First-principles data

With SCAN, we obtain for Al3GaN2AsSb in Pmm2 (remark: doubtful: it includes the strain energy of another functional's geometry) an energy of mixing ΔE_mix (reference states: Al4N2AsSb and Ga4N2AsSb, both in space group Pmm2) of -102.1 meV per atom.